| crystal | symmetry | system | functional | remark | result |
|---|---|---|---|---|---|
| oxygen-vacancy–sulfur complex near the interface of an amorphous HfO2 film on amorphous InGaZnO4 | - | 0.8 Å from interface 1 on the amorphous InGaZnO4 side | HSE06 | one site in one model; a nearby site is lower; a lower state of another sort isn't counted; includes a wider rearrangement of the stack; a lower structure may be missing; not checked against measurements | detachment energy of sulfur as a free atom, with the charge state staying at +2 2.50 eV; energy required to remove the S atom to a free atom, with the Fermi level at the CBM of amorphous InGaZnO4 2.55 eV |
| breaking of the Hf-O bond in a cluster model of HfO2, Hf(OH)3-OHf(OH)3, on reaction with OH⁻ in the aqueous phase | - | 3 extra explicit H2O, [etchant] = 1 M, hydrolysis pathway | B3LYP-D4/C-PCM | this method missed its lab check; the metal has fewer neighbors than in many solids, so may react far more easily than its film; the metal may hold too few waters; ωB97M-V's barriers on metals are below measured ones; forms with a further bridge, which can be much lower, were left out | increase in Gibbs energy at 25 °C across the pair of points setting the barrier in ωB97M-V 45.0 kJ mol⁻¹ |
| SiO2(101) (α-cristobalite, 4.9 single silanols/nm²) | - | band of the skeletal bend at Zr bonded to three Cl and two O (mixed with the torsion of OH bonded to Si; Hf-O stretch of OH bonded to Hf and Zr; one mode per cell) at the reacting site after the step Hf-O-H* + ZrCl4 → Hf-O-ZrCl3* + HCl (earlier: HfCl4 binds at O-H and loses Cl as HCl, then H2O replaces the grafted group's Cl with OH, releasing HCl (three times)), cell area 1.6 nm² | r2SCAN+rVV10 | the product may have lower forms | relative weight of the specified vibration in the band 27 % |
| diamond cubic Si | Fd-3m | C–N complex (C(Si)–N(i)), charge -1, Cs symmetry, local vibrational mode: the 2nd highest of 5 | HSE06 at r2SCAN's lattice | - | harmonic frequency calculated in the 64-atom host supercell with one k-point 737 cm-1 |
| F-terminated m-HfO2(-111) (18.3 F nm⁻²) | - | C atom (bonded to 2 O and C) of intact adsorbed acetic acid, adsorption density 0.76 nm⁻² | r2SCAN on r2SCAN+rVV10 geometries | the surface is metastable, as it has a lower form; a bond of the surface opens; less sure, as electrons probably drifted into a level that the hole pulls down | Bader charge of C with the core hole (hole charge included) 0.51 e; adsorbate Bader electron gain in the core-hole state (overstates charge transfer) 0.15 |
| Si dangling bond with two Si back bonds and one O back bond near the Si(001)/SiO2 interface after F addition | - | at a depth of 1.3 Å in the Si from interface 1 | HISS | one site in one model; the site was built around H, so may be tight; a lower structure may be missing; not checked against measurements | E(products) − E(reactants) for passivation by atom exchange with molecular F2, with εF at silicon midgap -5.67 eV; HF passivation energy E_pass with 1/2 H2 evolved (EF = Ev + Eg/2 of Si, exothermic if negative) -2.63 eV |
| anatase (TiO2) | - | H interstitial defect (H(i)), charge +1, atom: O with 1 H at 0.98 Å and 3 Ti at 2.09 to 2.18 Å, 1.0 Å from the defect | r2SCAN | - | ground-state q_Bader(O) -1.32 e; O Bader charge variation ΔQ with respect to the perfect lattice -0.16 e |
| SiBrCl3 adsorbed on Si-terminated ZrSi2(021) (axes c < a < b) | - | - | detailed balance with unit sticking on r2SCAN+rVV10//rev-vdW-DF2 | the same calculation in rev-vdW-DF2 missed its lab check on binding energies | desorption rate constant at 200 °C, log10(k/s⁻¹) 12.7; desorption rate constant at 300 °C, log10(k/s⁻¹) 13.3; desorption rate constant at 400 °C, log10(k/s⁻¹) 13.7 |
| dissociative ionization of gaseous CHFI2 into CHFI + I⁺ + 2 e⁻ by electron impact | - | - | PBE0-D3(BJ)//ωB97X-D3(BJ) | - | thermodynamic threshold energy at 0 K 12.40 eV |
| t-phase ZrO2 (P42/nmc) with 6.25% Ca (cation-site basis) and 3.12% compensating O vacancies (O-site basis) | - | in-plane lattice fixed to the polar phase's (001) plane at -2% biaxial strain, most stable orientation of this phase, one Zr30Ca2O62 special quasirandom structure | r2SCAN | not checked against measurements | pseudocubic short-axis length 4.999 Å; intermediate-length cell edge in the pseudocubic setting 5.134 Å; longest edge of the pseudocubic cell 5.227 Å |
| Si0.5Ge0.5(100), with OH on each dimer's Si and H on its Ge, on alternate sides of the row | - | etch step (*Ge)2(*GeH)Si(OH) + HF(g) + H2O(g) → (*Ge)2(*GeH)SiF + H2O(g) + H2O(g) (HF replacing OH, with H2O as the proton's relay), at the Si that starts bonded to O at 1.66, Ge at 2.39, Ge at 2.39 and Ge at 2.46 Å, whose 1.66 Å bond breaks, 1.22 nm² cell | rev-vdW-DF2//r2SCAN+rVV10 | r2SCAN+rVV10 missed its lab check on barriers; one random arrangement of the alloy; the saddle covers only part of the step | forward barrier from the adsorbed state 0.47 eV; energy of the transition state with respect to the infinitely separated reactants -0.75 eV; backward activation energy Ea,b (adsorbed products as reference) 0.37 eV; overall reaction barrier, taken as the greatest climb from any state to a later one on the energy profile including desorption 0.86 eV |
| a-InGaZnO (In:Ga:Zn = 4:1:1) | - | O atom (bonded to 3 In; to 3 In and 1 Zn without the defect; 2.68 Å from the defect) at an O vacancy holding two H (charge 0; as two H on metals; the missing O was bonded to 3 In and 1 Zn; nearest metals In at 2.1 Å, In at 2.1 Å, In at 2.1 Å, In at 3.3 Å and In at 3.8 Å) | LAK on r2SCAN geometries | such values missed their lab check; a learned potential made the glass; includes a lasting rearrangement of the glass | oxygen-17 quadrupolar coupling C_Q 5.25 MHz |
| low-density non-crystalline InGaZnO4 (mass density 5.24 g/cm³) | - | O atom (bonded to 2 Ga at 1.77 to 1.80 Å), quenched structure 5, no defects | r2SCAN | such values missed their lab check; a learned potential made the glass | oxygen-17 quadrupolar coupling C_Q 5.04 MHz; quadrupolar asymmetry 0.54 |
| Zn(iPr-amd)(C2H5) adsorbed on Cu(111) | - | iPr-amd: N,N'-diisopropylacetamidinate | RPBE//rev-vdW-DF2 | the same calculation in rev-vdW-DF2 missed its lab check; some starts fell apart, so it may be short-lived | adsorption energy E_ads (negative = bound) 0.94 eV; formation energy relative to Zn(s), CH4(g), NH3(g) and H2(g) 11.34 eV |
| gas-phase dissociative electron attachment e⁻ + AgCl(PMe3) → Ag(PMe3) + Cl⁻ | - | - | ωB97M-V//ωB97X-D3(BJ) | not checked against measurements | thermodynamic threshold energy at 0 K 1.04 eV |
| clean Al0.5Ga0.5N(10-10) | - | reaction NH3(g) → NH2* + H* (dissociative adsorption; NH2 goes to the Ga atom and H to the N atom) at two bonded surface atoms (bare Ga and bare N), 1.27 nm² cell | r2SCAN+rVV10 | one random arrangement of the alloy | Bader net atomic charge on the reacting Ga atom, transition state 1.68 e; Bader net atomic charge on the reacting H atom, transition state 0.49 e |
| (100) facet of δ-Ni2Si (b < a < c setting), Ni-terminated, with adsorbed PF3 | - | surface cell area 1.05 nm² | harmonic free energies on RPBE//rev-vdW-DF2 | not checked against measurements; rough, and ignores reactions | thermodynamic equilibrium coverage (T = 200 °C, p = 10 Pa PF3) 0.0 per nm²; thermodynamic equilibrium coverage (T = 300 °C, p = 10 Pa PF3) 0.0 per nm²; thermodynamic equilibrium coverage (T = 400 °C, p = 10 Pa PF3) 0.0 per nm² |
| antiparallel bilayer SnS2 with AbC AcB stacking | - | +2% in-plane biaxial strain, sites labeled bottom to top, uppercase for anions and lowercase for cations | LDA | not checked against measurements | valence band maximum with respect to the top-surface vacuum level -6.802 eV; CBM energy referenced to the top-surface vacuum level -5.587 eV |
| amorphous Al2O3 with 7.2×10¹⁴ OH/cm² | - | reaction O-[C2H5]* + MoO2Cl2 → O-MoO2Cl* + [C2H5]Cl at a full inhibitor layer of iodoethane (bound by EtI + H* → C2H5* + HI; 4.5 per nm²), 1.11 nm² supercell | rev-vdW-DF2//r2SCAN+rVV10 | not checked against measurements; from a constrained structure, not a true saddle; one patch of a glass that a learned potential made; the slab has a lower form | energy of the transition state with respect to the separated reactants 0.71 eV; activation energy Ea referenced to the adsorbed state 1.49 eV |
| w-InN | - | Si interstitial defect (Si(i)) | HSE06 | a further charge may be stable; a lower state may be missing; this method missed its lab check | most positive stable charge 4 e; minimum stable charge state 0.00 e |
| cleavage of the Cr(CO)3–CO bond in gas-phase Cr(CO)4 | - | - | B2GP-PLYP-D3(BJ)//ωB97X-D3(BJ) | not checked against measurements; the double hybrid and the other functionals disagree; a ground state's spin is unsure | BDE at 0 K 2.88 eV |
| gaseous Pd(PMe3) | - | name: (trimethylphosphine)palladium | binary-encounter-Bethe (BEB) theory on Hartree-Fock orbitals with an ωB97M-V threshold | not checked against measurements; Hartree-Fock's electronic state may differ from DFT's | total electron impact ionisation cross-section at 8 eV 0.310 Å²; total electron impact ionisation cross-section at 10 eV 1.06 Å²; total electron impact ionisation cross-section at 12 eV 2.21 Å²; total electron impact ionisation cross-section at 15 eV 4.29 Å²; total electron impact ionisation cross-section at 20 eV 8.49 Å²; total electron impact ionisation cross-section at 30 eV 14.3 Å² |
| initially clean MgO(100) with 5.7 adsorbed HF molecules per nm² | - | removal of one surface atom as MgF2(g), 1.41 nm² surface cell | HSE06//r2SCAN+rVV10 | not checked against measurements; a rebuilt layer, which a real surface needn't reach; an upper bound | lowest removal energy found among the sites, with any ligands supplied by the surface 5.74 eV |
| polar orthorhombic (Pca21) HfO2 with Mg on 3.12% of the cation sites and compensating vacancies on 1.56% of the O sites | - | (111) film at +3% biaxial strain, one quasi-random Hf31MgO63 cell, single domain, axis 1 the long one and 3 along the polarization as counted from fluorite | PBEsol | not checked against measurements | elastic modulus C11 207 GPa; elastic modulus C22 350 GPa; elastic modulus C33 356 GPa; elastic modulus C23 100 GPa; elastic modulus C13 46 GPa; elastic modulus C12 69 GPa |